Calculated properties

Within WC, TaNbRu<sub>2</sub>Sb<sub>2</sub> (space group P-4m2, No. 115) (remark: doubtful: it includes the strain energy of another functional's geometry) is found to have a mixing energy relative to TaRuSb and NbRuSb in the F-43m structure of -1.404 meV/atom.